Q: What does r²SCAN ΔSCF on r²SCAN+rVV10 geometries give for an Al atom (in CH3Al; bonded to C, and to 3 Co of the surface) of reacted AlMeCl2 (split into CH3Al (on Co) and 2 × Cl (on Co)) on Co(0001) (clean surface) (adsorbate coverage of 1.19 per nm²) (remark: its lab check passed, but had no case like this; its calibration, in a metal, may not carry over; other products may be lower)?
A: The binding energy of the Al 2p3/2 photoemission line (zero at the Fermi level, calibrated using one measured line) is 72.50 eV.

Task: estimate the PBEsol ΔSCF on r²SCAN+rVV10 geometries result for a surface Al atom (bonded to F and 3 N; 1.7 Å below the adsorbate-free surface's top heavy atom; one of 2 alike) beside reacted HBr (split into Br (on Al) and H (on F)) on F-covered AlN(0001) (3 F per 4 topmost Al) (adsorbate coverage of 1.00 per nm²) (remark: its lab check passed, but had no case like this; the slab has an unscreened polarization field; the slab's own field lowers the top's lines by roughly 0.55 eV against the substrate's; its calibration, in a metal, may not carry over; other products may be lower).
Answer: BE(Al 2p3/2) relative to E_vac of the surface prior to adsorption (single-line experimental calibration) 79.61 eV

Q: What does r²SCAN ΔSCF on r²SCAN+rVV10 geometries give for a surface Al atom (bonded to 9 Al, and to Cl of the adsorbate; 0.1 Å above the adsorbate-free surface's top heavy atom) beside the adsorbed product of the step BCl3 → BCl2* + Cl* on bare Al(111) (coverage 0.91 per nm²) (remark: its lab check passed, but had no case like this; the product may have lower forms)?
A: The binding energy of the Al 2p3/2 photoemission line (zero at the Fermi level, calibrated using one measured line) is 73.08 eV, the Al 2p3/2 relative binding energy (substrate line set to zero) is 0.43 eV, the Al 2p3/2 initial-state shift vs. the substrate line is 0.47 eV and the ΔBE_final(Al 2p3/2) vs. substrate peak is -0.04 eV.

Task: estimate the r²SCAN ΔSCF on r²SCAN+rVV10 geometries result for an Al atom (in C4H10Al; bonded to 2 C, and to 2 F of the surface) of reacted AlEt3 (split into C4H10AlF (with F from the slab, on F) and C2H5 (on Si)) on Si(100)-(2×1), with one F on each dimer atom (coverage 0.85 per nm²) (remark: its lab check passed, but had no case like this; its calibration, in a metal, may not carry over; other products may be lower).
Answer: BE(Al 2p3/2) relative to E_vac of the surface prior to adsorption (single-line experimental calibration) 79.48 eV

Task: estimate the r²SCAN ΔSCF on r²SCAN+rVV10 geometries result for a surface Al atom (bonded to 4 O, and to Cl of the adsorbate; 1.0 Å below the adsorbate-free surface's top heavy atom) beside intact adsorbed TiCl4 on clean surface of Al2O3 in the amorphous phase (adsorbate coverage of 0.90 per nm²) (remark: its lab check passed, but had no case like this; one small patch, and a learned potential made the glass; its calibration, in a metal, may not carry over; at best metastable, as a reacted form is lower).
Answer: BE(Al 2p3/2) relative to E_vac of the surface prior to adsorption (single-line experimental calibration) 80.55 eV

Q: What does r²SCAN ΔSCF on r²SCAN+rVV10 geometries give for an Al atom (in C2H6Al; bonded to 2 C, and to 3 Cu of the surface) of the adsorbed product of the step AlMe3 → AlMe2* + Me* on Cu(111) (clean surface) (adsorbate coverage of 1.14 per nm²) (remark: its lab check passed, but had no case like this; its calibration, in a metal, may not carry over; the product may have lower forms)?
A: The binding energy of the Al 2p3/2 photoemission line (zero at the Fermi level, calibrated using one measured line) is 72.34 eV.

Q: What does PBEsol ΔSCF on r²SCAN+rVV10 geometries give for a surface Al atom (bonded to 6 Ni and 4 Al, and to Cl and W of the adsorbate; 0.1 Å above the adsorbate-free surface's top heavy atom) beside intact adsorbed WCl6 on clean NiAl(110) surface (adsorbate coverage of 1.08 per nm²) (remark: its lab check passed, but had no case like this; partly dissociated, with a bond stretched by over 18%; may be in another magnetic state; its calibration, in a metal, may not carry over; at best metastable, as a reacted form is lower)?
A: The binding energy of the Al 2p3/2 photoemission line (zero at the Fermi level, calibrated using one measured line) is 72.82 eV.

Q: What does HSE06 ΔSCF on r²SCAN+rVV10 geometries give for an Al atom (bonded to 3 Cl, and to O of the surface) of intact adsorbed AlCl3 on (0001)-oriented β-Si3N4 with surface concentrations of 6.0 × 10¹⁴ OH/cm² and 6.0 × 10¹⁴ NH/cm² (adsorbate coverage of 0.67 per nm²) (remark: its lab check passed, but had no case like this; the surface is metastable, as it has a lower form; its calibration, in a metal, may not carry over; a bond of the surface opens)?
A: The BE(Al 2p3/2) relative to E_vac of the surface prior to adsorption (single-line experimental calibration) is 80.30 eV.